Simulation summary

At the r²SCAN level, the (110) zinc-blende carborundum surface (20.1 Å thick hydrogen-passivated film) shows an ionization energy of 5.26 eV.
At the r²SCAN level, the (010) monoclinic zirconium oxide surface (5.2 Å slab) shows an ionization energy of 4.02 eV.
At the GGA-PBE level, the (100) surface of MgCoO2 (space group Pmn21) (6.6 Å film) (remark: not the ground state) shows an ionization energy of 3.90 eV.
According to BLYP, the (110) B1 aluminium nitride surface (21.5 Å slab) has an ionization energy of 4.34 eV. As measured, AlN (P63mc) has an ionisation energy of 9.5 eV (air-exposed epitaxial film, unchanged after sputter and anneal, synchrotron ARUPS).
According to GGA-PBE, the (0001) alpha-quartz silicon dioxide surface (9.1 Å slab) has an ionization energy of 8.34 eV. In the lab, SiO2 (amorphous) shows an ionisation energy of 9.4 eV.
At the HSE06@PBE level, the (001) rock-salt calcia surface (space group Fm$\bar{3}$m, no. 225) (9.6 Å slab) shows an ionization energy of 5.30 eV.
According to HSE, the (010) SnSiO$_{4}$ surface (space group P2$_{1}$/c, no. 14) (6.8 Å slab) has an ionization energy of 9.12 eV.
According to WC, the (001) rock-salt silver(I) chloride surface (13.6 Å slab) has an ionization energy of 5.32 eV. When AgCl (Fm-3m) is measured, the ionisation energy is 7.55 eV (UPS).